DFT results

crystal; symmetry; theory; ΔE_f [eV atom⁻¹]; experimental value
Rh6ScP4; P-6; r²SCAN; -1.0; -
Fe4CaSr3O12; P4/mmm; r²SCAN; -2.3; -
Ga3MnZr5; P63/mcm; r²SCAN; -0.5; -
alpha-gold monoselenide; -; r²SCAN+rVV10; -0.1; AuSe (α, C2/m): formation enthalpy -1.9 kcal/mol (298 K)
TiK4Se4; P-421c; GGA-PBE; -1.2; -
Fe2Ca7O9; Imm2; r²SCAN+U; -2.8; -
dicalcium lead tetraoxide; Pbam; GGA-PBE; -2.1; -
Mo2ClF5; I41md; r²SCAN+U; -2.5; -
Tl2Cs2SI2; I4/mmm; r²SCAN+rVV10; -1.0; -
WTaB; Cmcm; r²SCAN; -0.6; -
PdBr4; P2/c; rev-vdW-DF2; -0.2; -
CrNaN2; R-3m; r²SCAN; -0.3; -